Calculated properties

compound	space group	system	theory	remark	result
Cu	Fm-3m, No. 225	under (111)[1-10] shear, all other stress components relaxed	DFT (r2SCAN)	-	lowest phonon frequency (over a small supercell's wavevectors without the translations, negative if imaginary, at 10.5% shear strain) 2.15 THz
Hf₂Si₂O₅N₂ with an amorphous structure	-	reaction Si-O + H2 → Si-H + H-O of one molecule with one Si-O bond, at one 1.61 Å bond picked for a low transition state, with the attacked Si bonded to 3 O and 1 N, and the leaving O to 1 Si and 1 Hf at an angle of 97° to the bond, in the product	r2SCAN+rVV10	a learned potential made the glass; other bonds change too; the attacked bond doesn't fully break	Bader charge of the attacked Si 3.15 e; Bader charge of the leaving O -1.45 e; Bader charge of the molecule's attacking H -0.62 e; Bader charge of the transferred H 0.64 e
diffusion of the pair of substitutional O and a vacancy on N sites along the Σ11 (113)[1-10] symmetric tilt grain boundary in rock-salt TiN	-	-	DFT (r2SCAN)	not checked against measurements	segregation energy from the same defect in bulk TiN (negative if bound) -0.89 eV
a-SiO₂ (4.1 F/nm²)	-	C atom (bonded to 2 H and 2 C; C-C 1.52 Å) of intact adsorbed BuPO3H2, adsorbed at an areal density of 0.69/nm²	r2SCAN on r2SCAN+rVV10 geometries	one small patch, and a learned potential made the glass; the surface is metastable, as it has a lower form	Bader charge of C (ground state) 0.04 e; Bader charge of C (with the core hole, counting its charge) -1.05 e; adsorbate's gain of Bader electrons with the core hole (which overstates the charge transfer) 0.05
Mo2C	Pbcn	Nb migration by the vacancy mechanism, on Mo's site, paired with a vacancy of Mo, axes a < c < b	PBEsol on r2SCAN geometries	the same calculation in r2SCAN missed its lab check	activation energy of diffusion at a fixed vacancy concentration 2.71 eV
α-MoO₃	-	substitutional selenium impurity at the oxygen site (SeO), 4c Wyckoff site, 1 Mo neighbors at an average of 1.67 Å, chemical potentials referenced to the elemental phases (Δμ_i = 0)	hybrid DFT (HSE06)	an unsure finite-size correction; a lower state may be missing; not checked against measurements	formation energy with Fermi level at valence band top (charge +6) -7.27 eV
4H-SiC (P63mc) with Tl on 1.56% of the C sites (7.6×10²⁰ cm⁻³)	-	periodic array of neutral dopants, site beside 4 Si (hexagonal), at the undoped r2SCAN lattice, site symmetry 3m, no spin-orbit coupling	DFT (r2SCAN)	not checked against measurements	calculated band gap of the undoped host 2.605 eV
AlN	-	hafnium–titanium defect pair (HfAl–TiAl), minimum-energy configuration at every charge state	hybrid DFT (HSE06)	not checked against measurements	relaxation volume (charge +1, Fermi level at the valence band top) 12.1 Å³; relaxation volume (charge +1, Fermi level at the conduction band bottom) 19.1 Å³; slope of the formation energy with tensile biaxial strain in the (001) plane (charge +1, Fermi level at the valence band top) -268 meV/%; slope of the formation energy with tensile strain under uniaxial stress along [100] (charge +1, Fermi level at the valence band top, minimum over orientations) -109 meV/%; slope of the formation energy with tensile strain under uniaxial stress along [100] (charge +1, Fermi level at the valence band top, maximum over orientations) -88 meV/%
bilayer of a-SiO₂ on top of a-InGaZnO₄	-	Ga atom (bonded to 5 O at 1.87 to 2.07 Å; bonded to the added O; 2.9 Å into the amorphous InGaZnO4 from the interface) at interstitial O (charge -2; 4.4 Å into the amorphous InGaZnO4 from the interface) in a stack	PBEsol ΔSCF on HSE06 geometries	atoms' shifts narrowly missed their lab check; one small model of the interface; atoms move off their sites	core-level Ga 2p binding-energy shift (relative to the mean line inside the amorphous InGaZnO4 without the defect) -0.86 eV; initial-state part of the Ga 2p shift (relative to the mean line inside the amorphous InGaZnO4 without the defect) -0.94 eV; final-state (screening) part of the Ga 2p shift (relative to the mean line inside the amorphous InGaZnO4 without the defect) 0.08 eV
amorphous GaZnO_x (Ga/Zn = 1/1)	-	O atom (of a hydroxyl; neighbours Ga at 1.90 Å (which has 5 O), Zn at 2.02 Å (4 O); H at 0.973 Å; 0.97 Å from the defect) at interstitial H (charge +1; as a hydroxyl; nearest metals Ga at 2.4 Å, Ga at 2.4 Å, Zn at 2.5 Å, Zn at 2.6 Å and Zn at 2.9 Å)	LAK with a full core hole on r2SCAN geometries	such values missed their lab check; a learned potential made the glass	shift of the onset of the O K-edge absorption (relative to the same atom without the defect) 1.73 eV; shift of the centroid of the O K-edge absorption (relative to the same atom without the defect) 0.65 eV
amorphous InGaO_x (In/Ga = 1/5)	-	O atom (bonded to 3 Ga; 3.32 Å from the defect) at interstitial H (charge +1; as a hydroxyl; nearest metals Ga at 2.3 Å, Ga at 2.5 Å, Ga at 2.6 Å, Ga at 2.7 Å and Ga at 2.9 Å)	LAK on r2SCAN geometries	such values missed their lab check; a learned potential made the glass	quadrupole coupling C_Q of ¹⁷O 4.64 MHz
bixbyite-structure Y₂O₃(111) fluorinated to 3.1 F per nm²	-	reaction Y(HCOO)2* + F* → Y vacancy + YF(HCOO)2(g) at a top Y atom (originally bonded to 3 O and 3 F), simulation cell with a 1.94 nm² cross-section parallel to the surface	r2SCAN+rVV10	not checked against measurements; a state may be metastable	desorption energy of the etch product 7.80 eV
H at an interstitial site in amorphous In-Sn oxide (In:Sn = 9:1 at. ratio)	-	simulation cell of 153 atoms, sample ID 1, Fermi level at the conduction band bottom, energies vs. ½H₂	DD-PBE0	a learned potential made the glass; not checked against measurements	formation energy at the most stable site (charge +1) -1.51 eV; formation energy at the most stable site (charge -1, counting only the hydride at -1) 1.23 eV
amorphous In-Ga-Zn oxide (In:Ga:Zn = 2:2:1)	-	O atom (of a hydroxyl; neighbours Zn at 2.02 Å (which has 4 O), In at 2.12 Å (5 O); H at 0.978 Å; 0.98 Å from the defect) at interstitial H (charge +1; as a hydroxyl; nearest metals Zn at 2.4 Å, In at 2.4 Å, Zn at 2.6 Å, Ga at 2.7 Å and Zn at 2.9 Å)	LAK with a full core hole on r2SCAN geometries	such values missed their lab check; a learned potential made the glass	shift of the onset of the O K-edge absorption (relative to the same atom without the defect) 2.22 eV; shift of the centroid of the O K-edge absorption (relative to the same atom without the defect) 0.86 eV
Nb_5/c-TaN(100) (clean surface, distorted cubic substrate)	-	lowest-energy structure found, unreacted with the surface	RPBE	the same calculation in r2SCAN+rVV10 missed its lab check; rests on an intact structure that is metastable against reacting with the surface; a soft, vacancy-free slab, unlike the real crystal	binding energy per atom against isolated adatoms (positive if bound) 1.47 eV; energy to detach one atom as an isolated adatom 1.40 eV; energy per atom relative to the bulk metal 1.19 eV; binding energy per atom against free atoms (positive if bound) 5.20 eV; energy to split into adsorbed clusters of 3 and 2 atoms 2.24 eV
SrHfO₃ (perovskite, 8 f.u.) with 1 In-for-Hf and 1 Nb-for-Hf substitutions	-	stress-free P-1 structure, most stable ordering found, pseudocubic frame with a ≤ b ≤ c	DFT (PBEsol)	the same calculation in r2SCAN+rVV10 missed its lab check	soft-mode frequency along a 126 cm-1; soft-mode frequency along b 90 cm-1; soft-mode frequency along c 135 cm-1; soft-mode share of the ionic permittivity along a 0.15; soft-mode share of the ionic permittivity along b 0.11; soft-mode share of the ionic permittivity along c 0.11
substitutional Sc on one Al site 5.7 Å below the Al-terminated NiAl(100) surface	-	-	r2SCAN+rVV10 on rescaled rev-vdW-DF2 geometries	the same calculation in rev-vdW-DF2 missed its lab check on pure metals; the clean slab may be magnetic	substitution energy (Sc taken from solid Sc, Al returned to solid Al) 0.79 eV
gaseous Pt(acac)2	-	name: bis(acetylacetonato)platinum	binary-encounter-Bethe (BEB) theory on G0W0 levels//ωB97X-D3(BJ)	not checked against measurements	peak total electron-impact ionization cross section 40.2 Å²; electron energy at the peak of the ionization cross section 78 eV
amorphous multicomponent oxide with In, Ga and Zn cations in a mole ratio of 2:1:2	-	Ga atom (bonded to 4 O and 1 H; to 4 O without the defect; 1.77 Å from the defect) at interstitial H (charge -1; as H on metal; nearest metals Zn at 1.6 Å, Ga at 1.8 Å, In at 2.8 Å, In at 3.1 Å and In at 3.3 Å)	DFT (r2SCAN)	such values missed their lab check; a learned potential made the glass; usually not the lowest form at this charge	quadrupole coupling C_Q of ⁷¹Ga 13.5 MHz; field-gradient asymmetry η 0.42
monoclinic ZrO₂	P2₁/c, No. 14	germanium–magnesium defect pair (GeZr–MgZr), charge -1, spin 1/2, about C1 symmetry, nucleus: Zr with 7 O at 2.09 to 2.21 Å, 3.12 Å from the atom with the most spin	r2SCAN on HSE06 geometries	this charge is never the stable one; the isotropic part is numerically unsure by about 3 MHz; the isotropic part lacks core polarization; in a test radical the isotropic part was over 25% off the all-electron value	isotropic ⁹¹Zr hyperfine coupling a 5.05 MHz
amorphous multicomponent oxide with In, Ga and Zn cations in a mole ratio of 10:1:1	-	In atom (bonded to 6 O at 2.06 to 2.51 Å), quenched sample no. 6, free of defects	DFT (r2SCAN)	such values missed their lab check, which had only other elements; a learned potential made the glass	quadrupole coupling C_Q of ¹¹⁵In -342 MHz; field-gradient asymmetry η 0.72
*SiF₄ → *SiF₃ + *F on the Co/Si-terminated CoSi₂(110) facet	-	-	optB88-vdW//rev-vdW-DF2	the same calculation in rev-vdW-DF2 missed its lab check	activation barrier from the adsorbed reactant 0.91 eV; energy of the transition state relative to the gas-phase reactant 0.62 eV
monoclinic (P21/c) ZrO2 with Zn on 6.25% of the cation sites and W on 6.25% of the cation sites	-	stress-free, one quasi-random Zr28Zn2W2O64 cell	r2SCAN+rVV10	not checked against measurements	Hill bulk modulus 158 GPa; Hill shear modulus 85 GPa
Ti-terminated C49 TiSi2(010) / 7 atomic planes of Ta-terminated rock-salt TaN(111) / Ti-terminated C49 TiSi2(010) junction	-	bottom-to-top order, 8:12:8 commensurate interface supercell (surface cells per layer), max. strain 2.9%, layer-to-layer twist of close-packed rows 11°, then 11°	r2SCAN + Landauer transport	this method missed its lab check on sharp joins of pure metals; an idealized interface; may not be converged	specific resistance 14.5 fΩ m²; mean electron reflection probability 76.4 %; Landauer conductance per area 0.05279 ×10¹⁵ S/m²